Computed values

Q: What does TASK give for a (110) slab of PdAsO4 [I41md, #109] (9.2 Å film)?
A: The DOS near EF (about ±0.2 eV) is 0.360 states/eV per atom.